Computed values

Calculations on the (1 1 1) facet of cubic boron nitride (BN) in F-43m (18.8 Å slab, relaxed in the 1×1 cell, cut between atomic planes 1.56 Å apart, with B outermost on one side and N on the other, on the side cut with B outermost, for the N atom 0.36 Å below the outermost atom) with r²SCAN (remark: may depend on the slab's thickness; the slab has begun to turn into another phase) yield an outward relaxation relative to the bulk-terminated position of 0.07 Å, a displacement parallel to the surface from the ideal bulk site of 0.00 Å, a QTAIM atomic charge of -2.31 e, a shortest nitrogen-boron distance of 1.517 Å and a magnetic moment on the atom of 0.03 μ_B. With r²SCAN, we obtain for cubic BeCu(1 1 1) surface in Pm-3m (15.4 Å slab, relaxed in the 1×1 cell, cut between atomic planes 0.77 Å apart, with Cu outermost on one side and Be on the other, on the side cut with Be outermost, for the Be atom 1.06 Å below the outermost atom) an outward relaxation relative to the bulk-terminated position of 0.23 Å, a displacement parallel to the surface from the ideal bulk site of 0.00 Å, a QTAIM atomic charge of 1.41 e and a shortest beryllium-copper distance of 2.226 Å. Calculations on the (11-20) facet of hexagonal carbon (C) in P6₃/mmc (graphitic structure, 16.0 Å slab, relaxed in the 1×1 cell, cut between atomic planes 1.23 Å apart, for the C atom 0.90 Å below the outermost atom) with r²SCAN+rVV10 (remark: may depend on the slab's thickness; the clean faces are a reconstruction, which may need heat to form) yield an outward relaxation relative to the bulk-terminated position of -0.03 Å, a displacement parallel to the surface from the ideal bulk site of 0.29 Å, a QTAIM atomic charge of -0.05 e and a minimum C-C distance of 1.404 Å. Calculations on the (1 1 0) facet of cubic cobalt aluminide (CoAl) in Pm-3m (16.0 Å slab, relaxed in the 1×1 cell, cut between atomic planes 1.99 Å apart, with Co and Al outermost on both sides, for the Co atom 2.12 Å below the outermost atom) with r²SCAN yield an outward relaxation relative to the bulk-terminated position of -0.02 Å, a displacement parallel to the surface from the ideal bulk site of 0.00 Å, a QTAIM atomic charge of -1.80 e and a shortest cobalt-aluminum distance of 2.415 Å. With r²SCAN, we obtain for the (111) surface of HfN in Fm-3m (15.7 Å slab, relaxed in the 1×1 cell, cut between atomic planes 1.31 Å apart, with N outermost on one side and Hf on the other, on the side cut with Hf outermost, for the N atom 1.32 Å below the outermost atom) (remark: r2SCAN probably overstates the clean faces' magnetism) an outward relaxation relative to the bulk-terminated position of -0.01 Å, a displacement parallel to the surface from the ideal bulk site of 0.00 Å, a QTAIM atomic charge of -1.97 e, a shortest nitrogen-hafnium distance of 2.222 Å and a magnetic moment on the atom of 0.00 μ_B. Calculations on the open [11-2] step on the (111) surface of nickel disilicide (NiSi₂) (fluorite structure, unreconstructed, terrace ending in a whole Si-Ni-Si layer, one layer high, from the vicinal (375) surface with terraces 9.5 Å wide, lowest-energy edge termination in PBEsol at midway chemical potentials, whose least coordinated atom is Si with 5 neighbours, with 1 more Si atom per period than the crystal and its terraces would have, for the Si atom with 5 neighbours within 2.80 Å) with GGA-PBEsol yield an outward displacement from the bulk position normal to the vicinal surface of -0.24 Å and a mean signed deviation of bond lengths from their bulk values of -2.9 %. With GGA-PBEsol, we obtain for a kink in the close-packed A ledge with a square microfacet on the (111) surface plane of cubic cobalt (Co) in Fm-3m (unreconstructed, from the vicinal (9 7 13) surface with kinks 6.1 Å apart and terraces 8.2 Å wide, for the Co atom with 8 neighbours within 2.94 Å) an outward displacement from the bulk position normal to the vicinal surface of -0.08 Å, a mean signed deviation of bond lengths from their bulk values of -1.4 %, a centre of gravity of the occupied d states referenced to the Fermi energy of -2.01 eV and a magnetic moment on the atom of 1.73 μ_B. Calculations on the (111) surface of Ga2O3 in C2/m (β-gallia-type structure, axes b < c < a, β = 104°, 17.9 Å slab, relaxed in the 1×1 cell, cut between atomic planes 1.16 Å apart, with O outermost on both sides, on one of the slab's two faces, for the Ga atom 0.82 Å below the outermost atom) with r²SCAN (remark: a lower structure may be missing) yield an outward relaxation relative to the bulk-terminated position of -0.08 Å, a displacement parallel to the surface from the ideal bulk site of 0.12 Å, a QTAIM atomic charge of 1.94 e and a shortest gallium-oxygen distance of 1.805 Å. With r²SCAN, we obtain for the (10-10) facet of hexagonal hafnium diboride (HfB₂) in P6/mmm (AlB2-type structure, 16.3 Å slab, relaxed in the 1×1 cell, cut between atomic planes 0.91 Å apart, with Hf outermost on one side and B on the other, on the side cut with Hf outermost, for the B atom 1.72 Å below the outermost atom) (remark: r2SCAN probably overstates the clean faces' magnetism) an outward relaxation relative to the bulk-terminated position of 0.02 Å, a displacement parallel to the surface from the ideal bulk site of 0.00 Å, a QTAIM atomic charge of -0.87 e and a minimum B-B distance of 1.811 Å. Calculations on the (0 0 1) facet of tetragonal iron platinum (FePt) in P4/mmm (L10 structure, 18.6 Å slab, relaxed in the 1×1 cell, cut between atomic planes 1.86 Å apart, with Fe outermost on one side and Pt on the other, on the side cut with Fe outermost, for the Pt atom 1.81 Å below the outermost atom) with GGA-PBEsol yield an outward relaxation relative to the bulk-terminated position of 0.01 Å, a displacement parallel to the surface from the ideal bulk site of 0.00 Å, a QTAIM atomic charge of -0.65 e, a shortest platinum-iron distance of 2.623 Å and a magnetic moment on the atom of 0.34 μ_B.